First-principles data

Li3VO4 in I-42m was studied in r2SCAN, where its lowest zone-center optical phonon frequency (negative if imaginary) equals 246.6 1/cm, its mean clamped-ion dielectric constant equals 3.081, its static refractive index n(0) averaged over directions equals 1.755 and its birefringence n$_{∥}$ − n$_{⊥}$ relative to the optic axis equals -0.003. TaNi5 in P-62m (on the lattice of VNi5) was studied in HSE06, where its lowest zone-center optical phonon frequency (negative if imaginary) equals 147.5 1/cm. ordered Ba$_{0.5}$Sr$_{1.5}$MgAs$_{2}$ in Cm was studied in r2SCAN, where its lowest zone-center optical phonon frequency (negative if imaginary) equals 68.68 1/cm, its mean clamped-ion dielectric constant equals 7.611 and its static refractive index n(0) averaged over directions equals 2.759. Within PBEsol, molybdenum diphosphide in C2/m (-3% (001) biaxial strain) is found to have a lowest zone-center optical phonon frequency (negative if imaginary) of 193.4 1/cm. A15 Ti3Ir in Pm-3n (+2.4% biaxial strain in the (001) plane) was studied in PBEsol, where its lowest zone-center optical phonon frequency (negative if imaginary) equals 106.2 1/cm. ordered InAl$_{0.5}$Ga$_{0.5}$Se$_{3}$ in P1 (at p = 6 GPa) was studied in r2SCAN, where its lowest zone-center optical phonon frequency (negative if imaginary) equals 46.56 1/cm, its mean clamped-ion dielectric constant equals 7.288 and its static refractive index n(0) averaged over directions equals 2.700. Sn$_{2}$Zr in I4/mcm was studied in r2SCAN, where its lowest zone-center optical phonon frequency (negative if imaginary) equals 47.92 1/cm. WTeO6 in R-3 was studied in LDA, where its lowest zone-center optical phonon frequency (negative if imaginary) equals 180.5 1/cm, its mean clamped-ion dielectric constant equals 5.964, its static refractive index n(0) averaged over directions equals 2.442 and its birefringence n$_{∥}$ − n$_{⊥}$ relative to the optic axis equals 0.076. IrGe2 in Pnnm was studied in HSE06, where its lowest zone-center optical phonon frequency (negative if imaginary) equals 66.22 1/cm. AuRb$_{2}$As in Cmcm was studied in LDA, where its lowest zone-center optical phonon frequency (negative if imaginary) equals 47.89 1/cm. PdWNbZr in Immm (+2% axial strain along [010] at fixed cross-section) was studied in r2SCAN, where its lowest zone-center optical phonon frequency (negative if imaginary) equals 50.51 1/cm. Within PET-OMat-S (machine-learned potential), CoV$_{2}$C in R3m is found to have a lowest zone-center optical phonon frequency (negative if imaginary) of 114.1 1/cm. Within MACE-MPA-0 (machine-learned potential), AlWO$_{4}$ in Cmmm (+3.6% biaxial strain in (010), no Poisson relaxation) (remark: doubtful: it relaxed to a cell whose proportions differ from the given one's by over 8%) is found to have a lowest zone-center optical phonon frequency (negative if imaginary) of -83.24 1/cm. CdZnS2 in R3m (+1.5% shear strain between [0001] and [11-20]) was studied in PBEsol, where its lowest zone-center optical phonon frequency (negative if imaginary) equals 34.45 1/cm. Within PBEsol, Cd$_{2}$MgTe$_{3}$ in Cmc2$_{1}$ (-0.75% uniaxial deformation along [001]) is found to have a lowest zone-center optical phonon frequency (negative if imaginary) of 28.38 1/cm. Within r2SCAN, CrTi$_{2}$ in Cmcm (-1% (001) biaxial strain) is found to have a lowest zone-center optical phonon frequency (negative if imaginary) of 118.0 1/cm.